DFT results

- Zr2WSi6 in C222, on the lattice of Ta2WSi6: SevenNet-0 (machine-learned potential) (remark: without LO-TO splitting) top zone-centre optical mode 425 cm^-1
- trigonal PbHgSSe in P3m1: PET-OMat-S (machine-learned potential) lowest optical-branch frequency at the BZ center (negative for an imaginary mode) 32.37 cm^-1, lattice thermal conductivity at 300 K, averaged over x, y and z 0.909 W/(m K), κ_ph(300 K) perpendicular to the c axis 1.050 W/(m K), phonon thermal conductivity along the c-axis at 300 K 0.627 W/(m K), average lattice thermal conductivity of the isotopically pure crystal at 300 K 0.911 W/(m K)
- tetragonal yttrium platinum arsenide YPt5As in P4/mmm: PBEsol volume per atom 16.7 A^3/atom
- monoclinic Sc4CB in P2/m: optB86b-vdW electronic DOS in a window of about ±0.2 eV centered on the Fermi energy 1.071 states/eV per atom
- monoclinic ordered CuAlSe0.5S0.5Te in C2: PBEsol (remark: without LO-TO splitting) top zone-centre optical mode 380 cm^-1
- Mg5CdPt4Au2 in I4/mmm, at 10 GPa: HSEsol computed energy band gap 0.00 eV
- tetragonal Cu3In3SiSe8 in P-4: HSE06 volume per atom 25.1 A^3/atom
- tetragonal cesium thallium niobium selenide CsTl2NbSe4 in I-42m: rMGGAC (remark: doubtful) effective mass of electrons 1.16 m_0
- tetragonal AlAsSiO in P4/nmm: LDA electronic DOS in a window of about ±0.2 eV centered on the Fermi energy 0.254 states/eV per atom
- monoclinic ordered Ga1.5Al0.5NP in Cm, under uniaxial strain of -0.75% in the [010] direction: PBEsol volume per atom 15.1 A^3/atom
- tetragonal Ag-Cu compound Ag3Cu in P4/mmm: r2SCAN (remark: without LO-TO splitting) top zone-centre optical mode 183 cm^-1
- PbZn3Se4 in P-43m: TM (remark: doubtful: the gap is so narrow that the bands may be inverted) effective mass of electrons 0.24 m_0